Simulation summary

When Al4NAs3 (space group Amm2) is calculated with vdW-DF-cx (remark: doubtful: the average over energy may be far from the value at the Fermi level itself, and can even change the other way), the near-Fermi-level density of states (DOS, window half-width ≈ 0.2 eV) is 0.112 states/eV per atom. When MoFe8 (space group I4/mmm) is calculated with GGA-PBEsol (remark: doubtful), the near-Fermi-level density of states (DOS, window half-width ≈ 0.2 eV) is 0.722 states/eV per atom, the spin polarisation near the Fermi level is 14.06 %, the GH is 100.4 GPa, the Young's modulus (Voigt–Reuss–Hill average) is 262.4 GPa, the second-order elastic constant C11 is 319.2 GPa and the second-order elastic constant C12 is 171.0 GPa. We ran r²SCAN on Ti3MoRh2 (space group P4/mmm) (at the lattice parameters of Ti3MoCu2) and found that its near-Fermi-level density of states (DOS, window half-width ≈ 0.2 eV) is 0.650 states/eV per atom, its free-carrier plasma energy averaged over all directions is 4.322 eV, its intraband plasma energy for polarisation parallel to the basal plane is 4.649 eV, its c-axis unscreened plasma energy is 3.578 eV, its ρ0λ averaged over transport directions is 11.47 10⁻¹⁶ Ω m² and its bulk resistivity × MFP, basal plane is 9.601 10⁻¹⁶ Ω m². We ran LAK on Cu3Ag3Al2 (space group P-62m) and found that its near-Fermi-level density of states (DOS, window half-width ≈ 0.2 eV) is 0.216 states/eV per atom. We ran BLYP on In4GaAsSb4 (space group R3m) and found that its near-Fermi-level density of states (DOS, window half-width ≈ 0.2 eV) is 0.054 states/eV per atom. We ran optB88-vdW on PdIn2 (space group I4/mcm) (remark: doubtful) and found that its near-Fermi-level density of states (DOS, window half-width ≈ 0.2 eV) is 0.383 states/eV per atom. We ran vdW-DF-C09 on Nb4C2SeSTe2 (space group Cm) and found that its near-Fermi-level density of states (DOS, window half-width ≈ 0.2 eV) is 0.176 states/eV per atom. When Au4AgSn3 (space group Pmm2) (+2% strain along the [001] axis, no transverse cell relaxation) is calculated with optB88-vdW (remark: doubtful: it relaxed to a cell whose proportions differ from the given one's by over 8%), the near-Fermi-level density of states (DOS, window half-width ≈ 0.2 eV) is 0.388 states/eV per atom, the strain-induced change in total energy is 2.074 meV/atom and the uniaxial stress (tension positive) is 1.268 GPa. We ran r²SCAN on hafnium monoboride (HfB) (space group Pnma) (at the lattice parameters of TiB) and found that its near-Fermi-level density of states (DOS, window half-width ≈ 0.2 eV) is 0.455 states/eV per atom. We ran rev-vdW-DF2 on MnTaGaC (space group P-3m1) and found that its near-Fermi-level density of states (DOS, window half-width ≈ 0.2 eV) is 0.387 states/eV per atom, its spin polarisation near the Fermi level is -33.02 % and its largest on-site spin moment is 2.271 μB. When Zr2In (space group I4/mmm) is calculated with BLYP, the near-Fermi-level density of states (DOS, window half-width ≈ 0.2 eV) is 1.133 states/eV per atom and the Fermi velocity averaged over the Fermi surface is 3.195 10⁵ m/s. We ran MS2 on TaCu2Zn3 (space group P4/mmm) and found that its near-Fermi-level density of states (DOS, window half-width ≈ 0.2 eV) is 0.370 states/eV per atom. We ran GFN1-xTB (tight binding) on SnSi5C2 (space group Amm2) (remark: doubtful: it relaxed to a cell whose proportions differ from the given one's by over 8%) and found that its near-Fermi-level density of states (DOS, window half-width ≈ 0.2 eV) is 0.326 states/eV per atom, its GH is 62.58 GPa, its Young's modulus (Voigt–Reuss–Hill average) is 162.2 GPa, its polycrystalline Poisson's ratio ν (Hill average) is 0.296, its Vickers hardness predicted by an empirical model is 9.449 GPa and its longitudinal sound speed in the polycrystalline material is 7.650 km/s. We ran PBEsol+SOC on Ru2Ga3 (space group I4/mmm) (remark: doubtful) and found that its near-Fermi-level density of states (DOS, window half-width ≈ 0.2 eV) is 0.416 states/eV per atom. We ran GGA-PBEsol on ZnIrF6 (space group R-3) and found that its near-Fermi-level density of states (DOS, window half-width ≈ 0.2 eV) is 0.846 states/eV per atom, its spin polarisation near the Fermi level is -97.02 %, its GH is 22.95 GPa, its Young's modulus (Voigt–Reuss–Hill average) is 56.12 GPa, its second-order elastic constant C11 is 54.18 GPa and its second-order elastic constant C12 is 6.46 GPa. We ran GGA-PBEsol on D022 TaNi3 (space group I4/mmm) and found that its near-Fermi-level density of states (DOS, window half-width ≈ 0.2 eV) is 0.374 states/eV per atom, its Fermi velocity averaged over the Fermi surface is 4.386 10⁵ m/s, its free-carrier plasma energy averaged over all directions is 4.301 eV, its intraband plasma energy for polarisation parallel to the basal plane is 4.506 eV, its c-axis unscreened plasma energy is 3.859 eV and its ρ0λ averaged over transport directions is 13.14 10⁻¹⁶ Ω m².